{"formula": "bare (110) face of tungsten", "case": "(cyclopentadienyl)tris(dimethylamido)hafnium adsorbed on a full inhibitor layer of 1,3-dimethylimidazol-2-ylidene (bound by IMe → C5H7N2* + ½ H2; 3.4 per nm²), less one molecule per cell,, A = 1.48 nm², P = 10 Pa", "xc": "transition-state theory on r²SCAN+rVV10", "remark": "not checked against measurements; with estimated vibrations", "log10 θ_mol,eq (fractional, non-reactive) at 250 °C": -6.3}
{"formula": "a-HfO2 with an OH site density of 6.7 sites/nm²", "case": "(cyclopentadienyl)tris(dimethylamido)hafnium adsorbed on a full inhibitor layer of trimethoxy(propyl)silane (bound by Si(nPr)(OMe)3 + H* → SiC5H13O2* + CH4O; 2.5 per nm²), A = 1.19 nm², P = 10 Pa", "xc": "transition-state theory on r²SCAN+rVV10", "remark": "not checked against measurements; one patch of a glass that a learned potential made; with estimated vibrations", "log10 θ_mol,eq (fractional, non-reactive) at 250 °C": -9.2}
{"formula": "a-Al2O3 with an OH site density of 7.2 sites/nm²", "case": "tetrakis(dimethylamido)molybdenum adsorbed on a full inhibitor layer of aniline (bound by aniline + OH* → C6H6N* + H2O; 4.5 per nm²), less one molecule per cell,, A = 1.11 nm², P = 10 Pa", "xc": "transition-state theory on HSE06-D3(BJ)//r²SCAN+rVV10", "remark": "not checked against measurements; one patch of a glass that a learned potential made; the slab has a lower form; with estimated vibrations", "log10 θ_mol,eq (fractional, non-reactive) at 250 °C": -8.0}
{"formula": "bare Ru(0001)", "case": "HfI4 adsorbed on a full inhibitor layer of butanethiol (bound by BuSH → C4H9S* + ½ H2; 5.7 per nm²), 1.57 nm² cell, gas at 10 Pa", "xc": "transition-state theory on rev-vdW-DF2//r²SCAN+rVV10", "remark": "not checked against measurements; with estimated vibrations", "log10 θ_mol,eq (fractional, non-reactive) at 250 °C": -11.0}